Simulation summary

Crystal, Symmetry, Case, Theory, Result
tetragonal Ni8B3C, P422, -, GGA-PBEsol, DOS within ~0.4 eV of E_F 0.627 states/eV per atom
rhombohedral Sc8ZrN6, R-3, at p = 1.5 GPa, r²SCAN, DOS within ~0.4 eV of E_F 0.354 states/eV per atom
gamma2-CoZn13, -, -, TASK, DOS within ~0.4 eV of E_F 0.194 states/eV per atom
monoclinic FeCoC, P2/m, moments alternating up-down-up-down, r²SCAN, DOS within ~0.4 eV of E_F 0.837 states/eV per atom; highest spin moment of any atom 2.198 μB
hexagonal ordered Ti1.5Zr0.5BiP, P-6m2, at p = 2.5 GPa, r²SCAN+SOC, DOS within ~0.4 eV of E_F 0.485 states/eV per atom
orthorhombic TiCo6Al5, Cmmm, -, r²SCAN, DOS within ~0.4 eV of E_F 0.589 states/eV per atom
Hf4SnC3, P63/mmc, -, LDA, DOS within ~0.4 eV of E_F 0.242 states/eV per atom
RuPtAl2, Cmcm, -, r²SCAN, DOS within ~0.4 eV of E_F 0.297 states/eV per atom; energy measured from that of the P4/mmm ordering with an unlike-pair fraction of 67% 40.62 meV/atom
orthorhombic URh2Ge2, Fmmm, -, r²SCAN, DOS within ~0.4 eV of E_F 0.703 states/eV per atom; highest spin moment of any atom 2.494 μB
orthorhombic Hf2C, Pnma, -, GGA-PBEsol, DOS within ~0.4 eV of E_F 0.577 states/eV per atom
orthorhombic SrCu2O3, Pmmn, at p = 20 GPa, r²SCAN, DOS within ~0.4 eV of E_F 0.284 states/eV per atom
Co3PdSe4S4, C2/m, -, r²SCAN+rVV10, DOS within ~0.4 eV of E_F 0.523 states/eV per atom